First-principles data

According to HSE06 (relaxed in HSE06), a V_O filled by two H in amorphous In-Ga-Zn-O, In:Ga:Zn = 2:3:1 (remark: a learned potential made the glass; not checked against measurements; in r2SCAN it would probably ionise first at some sites) has a σ of the lowest single-hop Em over sites (H transfer from metal to metal, charge 0) of 0.51 eV.
According to DD-PBE0, interstitial H in amorphous Ga-Zn oxide (Ga:Zn = 2:1) (remark: a learned potential made the glass; not checked against measurements; in r2SCAN it would probably ionise first at some sites) has a σ of the lowest single-hop Em over sites (H transfer from metal to metal, charge -1) of 0.30 eV.